crystal	symmetry	system	functional	conduction band minimum below the vacuum level [eV]	experiment
SiO₂	I4̄	(110) face, 12.3 Å thick layer	GGA-PBE	3.86	SiO2 (amorphous): electron affinity 0.9 eV (298 K)